Calculated properties

| Formula | Symmetry | System | Method | Remark | Result |
|---|---|---|---|---|---|
| adsorbed Ir atom on fcc-Ir(331) | - | bulk-terminated surface | RPBE + transition-state theory with r2SCAN vibrations | the same calculation in r2SCAN missed its lab check | log10 of the defect diffusion coefficient in cm²/s at 300 °C perpendicular to [1̄10] -14.1; log10 of the surface-layer thickness times mass-transport surface diffusivity, δD_s, in cm³/s at 100 °C, transverse to [1̄10] -37.8; log10 of the surface-layer thickness times mass-transport surface diffusivity, δD_s, in cm³/s at 300 °C, transverse to [1̄10] -27.7; log10 of the surface-layer thickness times mass-transport surface diffusivity, δD_s, in cm³/s at 400 °C, transverse to [1̄10] -24.9 |
| the Si adatom on Si/Ti-terminated FeB-type TiSi(001) | - | ideal cut, lowest-energy termination | PBEsol + transition-state theory with r2SCAN vibrations | the same calculation in r2SCAN missed its lab check on pure metals' adatoms; this ideal face wouldn't be stable in equilibrium | log10 D_defect (cm²/s) at 300 °C, ∥ [010] -10.2 |
| Co adatom on Si-terminated fluorite CoSi2(311) | - | unreconstructed surface, lowest-energy termination | PBEsol + transition-state theory with r2SCAN vibrations | the same calculation in r2SCAN missed its lab check on pure metals' adatoms; its lowest form is Si vacancy plus Si adatom plus Co adatom; the vibrations may not be converged with the k-points; a lower path may exist; the vibrations' electronic state is unsure; this ideal face wouldn't be stable in equilibrium | log10 of the defect diffusion coefficient in cm²/s at 300 °C perpendicular to [01̄1] -23.5; decimal logarithm of the thickness-weighted surface mass diffusivity δD in cm³/s at 100 °C, across [01̄1], in the stoichiometric crystal -52.8; decimal logarithm of the thickness-weighted surface mass diffusivity δD in cm³/s at 300 °C, across [01̄1], in the stoichiometric crystal -37.9; decimal logarithm of the thickness-weighted surface mass diffusivity δD in cm³/s at 400 °C, across [01̄1], in the stoichiometric crystal -33.7 |
| RhSi | Pnma | interstitial Rh | r2SCAN + transition-state theory with r2SCAN vibrations | this method missed its lab check on diffusion in compounds; a lower path may exist | base-10 logarithm of the a-axis defect diffusivity in cm²/s at 300 °C -18.0 |
| Si monovacancy on the Si termination of CuAl₂-type Ta₂Si(211) | - | most stable of the surface-atom displacements tried in the original surface cell | RPBE + transition-state theory with r2SCAN vibrations | the same calculation in r2SCAN missed its lab check on pure metals' adatoms; this form of the face wouldn't be stable in equilibrium | log10 of the defect diffusion coefficient in cm²/s at 300 °C perpendicular to [1̄11] -21.8; decimal logarithm of the thickness-weighted surface mass diffusivity δD in cm³/s at 100 °C, across [1̄11], in the stoichiometric crystal -46.2; decimal logarithm of the thickness-weighted surface mass diffusivity δD in cm³/s at 300 °C, across [1̄11], in the stoichiometric crystal -33.2; decimal logarithm of the thickness-weighted surface mass diffusivity δD in cm³/s at 400 °C, across [1̄11], in the stoichiometric crystal -29.6 |
| CaSi2 | R-3m | Ca-Si divacancy | r2SCAN + transition-state theory with r2SCAN vibrations | this method missed its lab check on diffusion in compounds; a lower path may exist; uses lower magnetic states in which it wasn't relaxed | log₁₀ of the defect's own diffusivity parallel to c (cm²/s, not multiplied by defect concentration) at 300 °C -27.1 |
| Al₂Y | Fd3̄m | Al-site vacancy | PBEsol + transition-state theory with r2SCAN vibrations | the same calculation in r2SCAN missed its lab check on diffusion in compounds | base-10 logarithm of the defect diffusivity in cm²/s at 300 °C -9.1 |
| Mo3Si | Pm-3n | Mo vacancy | r2SCAN + transition-state theory with r2SCAN vibrations | this method missed its lab check on diffusion in compounds | base-10 logarithm of the defect diffusivity in cm²/s at 300 °C -15.0 |
| Al vacancy on Al-terminated Cmmm Al2Ti(001) | - | ideally cleaved at the most stable terminating plane, a shorter than b | r2SCAN + transition-state theory with r2SCAN vibrations | this method missed its lab check on pure metals' adatoms; uses lower magnetic states in which it wasn't relaxed; this ideal face wouldn't be stable in equilibrium | log10 D_defect (cm²/s) at 300 °C, ∥ [100] -5.9; log10 of the surface mass-transport diffusivity δD (cm³/s) at 100 °C along [100], stoichiometric crystal -23.4; log10 of the surface mass-transport diffusivity δD (cm³/s) at 300 °C along [100], stoichiometric crystal -18.9; log10 of the surface mass-transport diffusivity δD (cm³/s) at 400 °C along [100], stoichiometric crystal -17.6 |
| palladium monosilicide (PdSi) | Pnma | V_PdV_Si | RPBE + transition-state theory with r2SCAN vibrations | the same calculation in r2SCAN missed its lab check on diffusion in compounds; a lower path may exist | lg D of the migrating defect in the [010] direction (b axis), D in cm² s⁻¹, 300 °C -8.4 |
| vacant Al site at the Ca-terminated (311) surface of C15-phase Al₂Ca | - | unreconstructed surface, lowest-energy termination | RPBE + transition-state theory with r2SCAN vibrations | the same calculation in r2SCAN missed its lab check on pure metals' adatoms; this ideal face wouldn't be stable in equilibrium | log10 D_defect (cm²/s) at 300 °C, ∥ [01̄1] -9.3; log10 of the surface mass-transport diffusivity δD (cm³/s) at 100 °C along [01̄1], stoichiometric crystal -24.2; log10 of the surface mass-transport diffusivity δD (cm³/s) at 300 °C along [01̄1], stoichiometric crystal -18.8; log10 of the surface mass-transport diffusivity δD (cm³/s) at 400 °C along [01̄1], stoichiometric crystal -17.3 |
| Si vacancy on Ni/Si-terminated fluorite NiSi2(110) | - | bulk-terminated surface | RPBE + transition-state theory with r2SCAN vibrations | the same calculation in r2SCAN missed its lab check on pure metals' adatoms; this ideal face wouldn't be stable in equilibrium | log10 D_defect (cm²/s) at 300 °C, ∥ [1̄10] -9.3 |